First-principles data

crystal, space group, method, result
CrRuFe2P4, Pm, DFT (LDA), net magnetic moment 0.24 μB/atom
ordered In₀.₆Al₀.₄Sb, #160, DFT-PBEsol, onset of strong absorption (10 per μm) 1.481 eV; reflectance at 589 nm 44.50 %; refractive index at 589 nm 4.177; extinction coefficient at 589 nm 1.817; refractive index at 193 nm 0.696; extinction coefficient at 193 nm 2.034